Computed values

Q: What does PET-OMat-S (machine-learned potential) give for orthorhombic MnPtCo<sub>2</sub>Ni<sub>4</sub> in Pmm2?
A: The atomic volume is 11.7 Å³/atom.

Q: What does GFN1-xTB (tight binding) give for cubic nickel disilicide in Fm-3m ([001] axis strained uniaxially by -1.5%) (remark: without LO-TO splitting)?
A: The highest Γ-point phonon frequency is 209 cm-1.

Q: What does LAK give for Ba2HfTaO6 in P4/mmm?
A: The computed band-gap energy is 0.00 eV.

Q: What does PET-MAD-S 1.6 (machine-learned potential) give for perovskite NaMoO<sub>3</sub>?
A: The bulk modulus B is 181 GPa.